Computed values

| compound | system | method | remark | ε(+3/+2) − E_VBM, a-In₂O₃ [eV] | ε(+1/0) − E_VBM, a-In₂O₃ [eV] |
|---|---|---|---|---|---|
| complex of one indium vacancy and 3 hydrogen atoms near the a-HfO₂/a-In₂O₃ interface | 3.0 Å into the a-In₂O₃ from interface 1 | r²SCAN | one site in one model; a metastable level in HSE06; the glass itself may hold the carrier; the same calculation in HSE06 missed its lab check | 0.05 | 0.05 |